Computed values

| Crystal | Space group | System | Theory | Strain perpendicular to the (001) plane [%] |
|---|---|---|---|---|
| ZrAu4 | I4/m | -1% biaxial strain in the (001) plane | DFT (r2SCAN) | 1.565 |
| GeSe2 | I-42d | (001) biaxial strain, ε = +1.6% | hybrid DFT (HSE06) | -1.603 |
| ZrIrGa5 | P4/mmm | (001) biaxial strain, ε = +1% | DFT (r2SCAN) | -0.811 |
| Ta4Os2NiPdSn4 | I-4 | (001) biaxial strain, ε = -1.5% | hybrid DFT (HSE06) | 1.460 |
| LaCrCl2F4 | I4/mmm | (001) biaxial strain, ε = -1% | DFT-PBEsol | 0.181 |
| Pd5ZnBi | P4/mmm | (001) biaxial strain, ε = +3% | DFT (r2SCAN) | -4.389 |
| Zr8W | I4/mmm | (001) biaxial strain, ε = +0.5% | DFT (r2SCAN) | -0.608 |
| Ta3Nb2Rh | P4/mmm | (001) biaxial strain, ε = -1.5% | DFT (r2SCAN) | 1.634 |
| Ta3NbMo2 | I4/mmm | -0.5% biaxial strain in the (001) plane | DFT (r2SCAN) | 0.491 |
| Zn2VSe4 | I-4 | (001) biaxial strain, ε = +2.4% | DFT (r2SCAN) | -2.556 |
| Fe2WCSn | P4/mmm | (001) biaxial strain, ε = -1% | DFT-PBEsol | 0.379 |
| Ta5Nb2 | I4/mmm | (001) biaxial strain, ε = -3% | DFT (r2SCAN) | 3.715 |